- (101) surface of α-cristobalite SiO2 with 4.9 Q³ silanols/nm², band of the torsion of OH bonded to Si (one mode per cell) at the reacting site before the step O-MoCl4* + N2H4 → O-MoCl3(NHNH2)* + HCl (earlier: MoCl5 binds at O-H and loses Cl as HCl), 1.6 nm² cell: r²SCAN+rVV10 (remark: such values missed their lab check in r2SCAN+rVV10) harmonic vibrational frequency 519 1/cm, harmonic frequency ω of the deuterated analog (D for H) 381 1/cm
- Ir(111)-(2×2) with 0.25 ML of O in fcc sites, C atom (bonded to 3 F, and to O of the surface) of intact adsorbed CF3, coverage 0.98 per nm²: r²SCAN ΔSCF on r²SCAN+rVV10 geometries (remark: not checked against measurements; a bond of the surface opens) C 1s BE shift from C with 4 bonded H neighbors in CH4 vapor (WF of the adsorbate-free surface added) 6.28 eV, C 1s binding-energy shift excluding final-state relaxation, with the pre-adsorption surface work function added (reference: C bonded to 4 H in gas-phase CH4) 8.76 eV, final-state (FS) term of the C 1s CLS (ref. C bound to 4 H in CH4 gas, adsorbate-free surface WF added) -2.48 eV
- θ-Al2O3 (C2/m), oxygen vacancy (VO), on the O site with 3 Al neighbours at a mean 1.83 Å, net spin 0 μB at charge +2 and 1 μB at charge +1: HISS (remark: one charge is never the lowest (negative U); one vibration describes it poorly; such barriers missed their lab check, and real ones can be far lower) classical thermal barrier for electron capture from the 1D configuration-coordinate model, starting charge state +2 0.61 eV, electron capture barrier from Marcus theory (initial charge state +2) 0.10 eV, classical h⁺ capture barrier (CCD curve crossing, q_initial = +1) 0.70 eV, Marcus hole-capture barrier, q = +1 0.35 eV
- wurtzite GaN (P63mc), manganese-magnesium pair (MnGa–MgGa), charge -1, spin 2, about Cs symmetry: r²SCAN on HSE06 geometries combined contribution of all gallium atoms to the net spin magnetisation 0.12 electrons, combined contribution of all magnesium atoms to the net spin magnetisation 0.00 electrons, combined contribution of all manganese atoms to the net spin magnetisation 3.71 electrons, combined contribution of all nitrogen atoms to the net spin magnetisation 0.17 electrons
- beta-Si3N4 (P63/m), Ge on Si's site next to O on N's site, in its lowest form at each charge: DD-r²SCAN (remark: not checked against measurements) charge-state -1 relaxation volume, Fermi level pinned to the valence band edge 4.0 Å³, relaxation volume of the defect with charge -1, electron chemical potential at the CBM 1.7 Å³, biaxial strain coefficient of the formation energy ((001) plane, tensile strain positive) in charge state -1, Fermi energy at the valence-band maximum -186 meV/%, rate of change of the formation energy with uniaxial-stress tensile strain along [100], q = -1, Fermi energy at the valence band edge, lowest value over orientations -137 meV/%, maximum strain derivative of the defect formation energy over orientations, uniaxial tension along [100], charge state -1, Fermi level at the VBM 45 meV/%
- amorphous Al2SiO5, reaction Si-O + HCl → Si-Cl + H-O of one molecule with one Si-O bond, at one 1.63 Å bond picked as typical, with the attacked Si bonded to 4 O, and the leaving O to 2 Si at an angle of 137° to the bond, at the transition state: r²SCAN+rVV10 (remark: a learned potential made the glass; other bonds change too) imaginary-mode wavenumber with the rest of the host held rigid 128 1/cm, interatomic distance from the attacked Si center to the leaving-group O 1.82 Å, Si–Cl_mol distance at the attacked Si 2.42 Å, r(Cl_mol···H_transferred) 1.86 Å, distance between the leaving-group oxygen and the transferring hydrogen 1.02 Å
- tetragonal BaTiO3 (P4mm), copper on the titanium site (CuTi), with the pure elements as reservoirs: hybrid DFT (HSE06) (remark: the perfect host is probably unstable at 0 K; not converged with the cell's size; a hybrid suits this metal reservoir poorly; not checked against measurements) defect formation energy of the +1 charge state for E_F at the valence band edge 9.93 eV
- atomic H adsorbed on Co/Si-terminated CoSi(100) precovered with 15.4 H per nm², 1.17 nm² cell: rev-vdW-DF2 net Bader charge of the adsorbate -0.28 e, ΔΦ_ads 0.00 eV, largest harmonic frequency of the adsorbed species 1190 1/cm
- H_i near the SiO2/GaN interface, both polar faces of GaN, 1.2 Å into the GaN from interface 1, the Ga face, (0001), of GaN against SiO2, bonded to 1 N at charge +1, bonded to 1 Ga at charge -1: HISS (remark: one site in one model; shallow levels aren't counted; its depth differs with its charge) thermodynamically stable charge state for E_F at the GaN valence band maximum 1 e, stable charge state for the Fermi level at the GaN conduction band minimum -1 e
- Co(CO)3(NO)* ⟶ Co(CO)3* + NO* on Al/Co-terminated CoAl(110) with an H areal density of 4.4 atoms per nm², 0.91 nm² cell: harmonic transition-state theory on RPBE//rev-vdW-DF2 (remark: the program warned about an electronic state; may be too fast, as any rise to the separated fragments isn't counted) log10 of the rate constant of the forward reaction in s⁻¹ at 200 °C 6.6, log10 of the rate constant of the forward reaction in s⁻¹ at 300 °C 7.8, log10 of the rate constant of the forward reaction in s⁻¹ at 400 °C 8.7, log10 of the reactive sticking coefficient at 300 °C, neglecting site blocking by the layer -1.6
- Mn at the coincidence-site-lattice interface Ru(0001)/bcc Ta(110), substituting on the most open Ru site, one solute atom per 0.76 nm², matched at 6:5 surface cells, rotated by 19.5°, Ta strained by 0.2% and -1.8%: DFT (r2SCAN) (remark: not checked against measurements; an idealized interface, with no sites tried inside the Ta) segregation energy ΔE_seg from a bulk Ru substitutional site (negative if bound) -0.03 eV
- a-In-Ga-O (cation ratio In:Ga = 1:1), O atom (bonded to 2 In and 1 Ga; 3.48 Å from the defect) at an O vacancy with one H 2.6 Å away (charge -1; as H on metal; the missing O was bonded to 2 In and 1 Ga; the metals nearest to the vacant site are Ga at 1.6 Å, In at 1.9 Å, In at 2.0 Å, Ga at 3.6 Å and In at 3.7 Å): DFT (r2SCAN) (remark: such values missed their lab check; a learned potential made the glass; metals trap two of the electrons, and in HSE06 such forms are almost never as stable as charge +1) ¹⁷O quadrupolar coupling constant C_Q 6.54 MHz, electric field gradient asymmetry parameter 0.27
- hafnon (HfSiO4), vacancy-lanthanum pair (VO–LaHf), charge 0, spin 1/2, about Cs symmetry, nucleus: O with 1 Si at 1.61 Å and 2 Hf at 2.21 to 2.25 Å, 1.61 Å from the atom with the most spin: DD-PBE0 on HSE06 geometries (remark: this charge is never the stable one) ¹⁷O hyperfine coupling (A_xx + A_yy + A_zz)/3 -58.3 MHz, anisotropic ¹⁷O hyperfine coupling constant b (A∥ = a + 2b) -14.2 MHz, e²qQ/h for ¹⁷O 3.64 MHz, atomic spin population (Voronoi partitioning) 0.089 electrons
- gas-phase oxidative addition IrCp + H2O → IrHCp(OH): transition-state theory with Eckart tunneling on ωB97M-V//ωB97X-D3(BJ) (remark: this method missed its lab check on rates; needs a change of spin, so may be far slower; another path, which needs no crossing of spins, may set the rate; overstated, as the saddle lies below the reactants; may be far slower at low pressure; strong spin-orbit coupling is left out) log10 of the singlet-channel reaction efficiency k/k_coll at 100 °C in the high-pressure limit 0.0, log10 of the singlet-channel reaction efficiency k/k_coll at 200 °C in the high-pressure limit -0.3, log10 of the singlet-channel reaction efficiency k/k_coll at 300 °C in the high-pressure limit -0.8, log10 of the singlet-channel reaction efficiency k/k_coll at 400 °C in the high-pressure limit -1.4
- m-ZrO2, titanium-silicon pair (TiZr–SiZr), charge +1, spin 1/2, about C1 symmetry, nucleus: Ti with 6 O at 1.81 to 2.29 Å, part of the defect, 4.85 Å from the atom with the most spin: PBEsol on HSE06 geometries (remark: not checked against measurements; a lower, rearranged state exists) nuclear quadrupole coupling constant C_Q of ⁴⁷Ti 32.2 MHz
- amorphous In-Zn oxide (In:Zn = 1:5), H on metal at an O vacancy holding two H (charge 0): DFT (r2SCAN) (remark: such values missed their lab check, which had only other elements; a learned potential made the glass) average absolute value of C_Q(²H) across 12 sites 0.060 MHz, smallest ²H NMR quadrupolar coupling magnitude C_Q in a set of 12 sites 0.041 MHz, max. absolute ²H QCC (C_Q, 12 sites) 0.090 MHz, 1σ scatter of absolute ²H C_Q values over 12 sites 0.015 MHz, mean abs(C_Q) of ²H over 4 sites coordinated by 1 In and 1 Zn 0.059 MHz, average absolute quadrupolar coupling constant C_Q of H-2, 4 sites bonded to 2 Zn 0.060 MHz
- freestanding Hf0.5Zr0.5O2 membrane with (001) faces and 6 cation layers, derived from the polar oIII polymorph (Pca2_1), polar axis c, Hf and Zr in alternate planes, 1×2 cell, with 2 × (OH⁻ added on the positive face and H⁺ added on the negative face), doped with 1 Mg for Hf and 1 O vacancy per 53 Å² cell, dopants in the outermost cation layer at the polarization's negative face: r²SCAN+rVV10 (remark: not checked against measurements; includes a lasting rearrangement of the host; sensitive to the arrangement of H; the k-mesh can miss a band edge) ionisation energy E_I on the P+ side 6.65 eV, E_vac − E_VBM at the negative polar surface 5.65 eV, electron affinity of the positive polar surface 2.64 eV, EA of the negatively polarized surface 1.64 eV, theoretical band-gap energy (counting any surface states) 4.0 eV
- a-In-Ga-O (cation ratio In:Ga = 2:1), O atom (of a hydroxyl; neighbours Ga at 1.90 Å (which has 5 O), In at 2.19 Å (5 O); H at 0.981 Å; 0.98 Å from the defect) at interstitial H (charge -1; as a hydroxyl; nearest metals Ga at 2.3 Å, Ga at 2.4 Å, In at 2.6 Å, In at 2.8 Å and Ga at 3.0 Å): DFT (r2SCAN) (remark: not checked against measurements; a learned potential made the glass; it may ionize in a larger cell; metals trap two of the electrons, and in HSE06 such forms are almost never as stable as charge +1; includes a lasting rearrangement of the glass; without the cell's charged background, about 0.2 eV higher per unit of positive charge; with the core hole its sign may differ) O 1s XPS binding energy shift (initial-state approximation) referenced to the mean of all O sites in the defect-free film -0.40 eV, initial-state O 1s core-level shift (CLS) from the same atom's binding energy in the pristine structure -0.15 eV
- gas-phase dissociative electron attachment e⁻ + NbF4(NHtBu) → NbF4⁻ + NHtBu: ωB97M-V//ωB97X-D3(BJ) (remark: not checked against measurements) 0 K thermochemical threshold energy 1.61 eV
- WC (P-6m2), beryllium diffusion via vacancies, on W's site, paired with a vacancy of W: optB86b-vdW on r²SCAN geometries (remark: the same calculation in r2SCAN missed its lab check; may not be converged with the cell's size) extrinsic diffusion activation energy (fixed vacancy concentration) 2.42 eV
- Mo3Al (Pm-3n), germanium diffusion via vacancies, starting from Ge on Mo's site and a vacancy of Mo, whose lowest pair has Ge moved to Al's site: DFT (r2SCAN) net atomic charge of Ge from Bader analysis, lowest-energy state -0.83 e, m_Ge, lowest-energy state 0 Bohr magnetons, relaxation volume in the lowest-energy state -4.0 Å³, shortest Ge-Al distance in the lowest-energy state 2.70 Å, shortest Ge-Mo distance in the lowest-energy state 2.73 Å
- gas-phase insertion Ru(CH3)Cp(CO)2 + SiF2 → Ru(SiF2CH3)Cp(CO)2: r²SCAN-D4 on a saddle from the learned potential OrbMol-v2 (remark: not checked against measurements; DFT didn't confirm this saddle) relative electronic energy of the singlet TS for step 2 of 2 (separated reactants taken as zero) 7.3 kJ/mol
- amorphous In-Ga-Zn oxide (In:Ga:Zn = 1:4:1), O atom (bonded to 3 Ga; 2.60 Å from the defect) at interstitial H (charge +1; as a hydroxyl; nearest metals Ga at 2.5 Å, Ga at 2.6 Å, Ga at 2.6 Å, Ga at 3.1 Å and Ga at 3.2 Å): HSE06 on r²SCAN geometries (remark: such values missed their lab check; a learned potential made the glass) ¹⁷O quadrupolar coupling constant C_Q 6.54 MHz
- monoclinic HfO2 (P21/c), indium-aluminum pair (InHf–AlHf), charge -1, spin 1/2, about C1 symmetry, nucleus: O with 1 Al at 1.87 Å and 1 Hf at 2.13 Å, with the most spin: DD-PBE0 on HSE06 geometries (remark: this charge is never the stable one) ¹⁷O hyperfine coupling (A_xx + A_yy + A_zz)/3 -51.0 MHz, anisotropic ¹⁷O hyperfine coupling constant b (A∥ = a + 2b) -93.0 MHz, e²qQ/h for ¹⁷O -10.3 MHz, atomic spin population (Voronoi partitioning) 0.591 electrons
- the aqueous cleavage of the Si-O bond of Si(OH)2F-OSi(OH)3 (a cluster model of SiO2) by acid hydrolysis with H3O⁺, 6 further explicit waters, etchant at 1 mol/L, associative path: PBE0-D3(BJ)/SMD//B3LYP-D4 (remark: this method missed its lab check; probably too high, as the hydronium must stay beside the bond) ΔG‡ at 25 °C (maximum rise in G from the reactants or any prior minimum) 58.8 kJ/mol, log10 of the per-bond transition state theory rate in s⁻¹ at 25 °C in 1 M etchant 2.5
- amorphous In-Ga-Zn-O (In:Ga:Zn = 2:3:1), Ga atom (bonded to 4 O; 3.81 Å from the defect) at an O vacancy holding one H (charge -1; as H on metal; the missing O was bonded to 1 In, 2 Ga and 1 Zn; nearest metals In at 1.6 Å, Ga at 2.0 Å, Ga at 2.1 Å, Zn at 2.7 Å and Ga at 3.5 Å): DFT (r2SCAN) (remark: such values missed their lab check; a learned potential made the glass; it may ionize in a larger cell; metals trap two of the electrons, and in HSE06 such forms are almost never as stable as charge +1) C_Q (e²qQ/h) of ⁷¹Ga -15.1 MHz, electric field gradient asymmetry parameter 0.61
- (0001)-oriented hexagonal La2O3 with a hydroxylated surface carrying 10.0 OH sites per nm², C atom (bonded to H and 2 C; one of 3 alike) of intact adsorbed pyridine, coverage 0.83 per nm²: HSE06 ΔSCF on r²SCAN+rVV10 geometries (remark: its lab check passed, but had no case like this; one of several forms of this termination; the surface is metastable, as it has a lower form; a little less sure, as it converged slowly) C 1s core-level binding energy (CLBE, from the surface's pre-adsorption vacuum level, aligned to one measured peak) 289.92 eV
- amorphous In-Ga-Zn-O (In:Ga:Zn = 5:1:6), O atom (bonded to 4 Zn; 3.10 Å from the defect) at an O vacancy holding one H (charge +1; as H on metal; the missing O was bonded to 1 In and 2 Zn; nearest metals Zn at 1.9 Å, Zn at 2.0 Å, In at 2.3 Å, Zn at 2.8 Å and Zn at 3.1 Å): LAK on r²SCAN geometries (remark: such values missed their lab check; a learned potential made the glass; includes a lasting rearrangement of the glass) ¹⁷O quadrupolar coupling constant C_Q -2.16 MHz
- amorphous In-Ga-Zn-O (In:Ga:Zn = 2:1:3), Zn atom (bonded to 4 O; 3.10 Å from the defect) at an O vacancy holding one H (charge +1; as H on metal; the missing O was bonded to 1 In, 1 Ga and 1 Zn; nearest metals Zn at 1.9 Å, In at 2.2 Å, In at 3.0 Å, Zn at 3.1 Å and Zn at 3.1 Å): DFT (r2SCAN) (remark: such values missed their lab check; a learned potential made the glass; includes a lasting rearrangement of the glass; the sign means little, as η is near 1) ⁶⁷Zn NMR quadrupolar coupling parameter C_Q -17.7 MHz, electric field gradient asymmetry parameter 0.90
- initially bare Ta(110), after adsorbing 19.6 Cl per nm², reaction HCl(g) → Cl(surface) + 1/2 H2(g), 0.92 nm² cell: RPBE//r²SCAN+rVV10 (remark: r2SCAN+rVV10 missed its lab check; a rebuilt layer, which a real surface needn't reach) mean energy change of the reaction on going from zero to this coverage -0.76 eV
- amorphous GeS2 network, one Ne atom, at one cell's bottleneck, in a ring of 9 Ge and 8 S atoms, centred 2.4 Å from the nearest atom of the undisturbed glass, closest contact Ne to S 2.84 Å: rev-vdW-DF2 on r²SCAN+rVV10 geometries (remark: not checked against measurements; a learned potential made the glass; a lower site may be missing; the top is approximate, as no saddle converged) diffusion barrier (highest point on the lowest-barrier path through the glass, relative to the lowest-energy site) 0.41 eV
- amorphous In-Ga oxide (In:Ga = 3:1), In atom (neighbours O at 2.07, 2.19, 2.21, 2.24 and 2.31 Å; H at 1.80 Å; nearest metal Ga at 3.07 Å; 1.8 Å from the defect) at interstitial H (charge -1; as H on metal; nearest metals In at 1.8 Å, In at 1.9 Å, In at 2.9 Å, In at 3.2 Å and In at 3.3 Å): LAK ΔSCF on r²SCAN geometries (remark: not checked against measurements; a learned potential made the glass; usually not the lowest form at this charge; without the cell's charged background, about 0.2 eV higher per unit of positive charge) indium 3d core-level binding energy minus its mean value in the film without defects -0.44 eV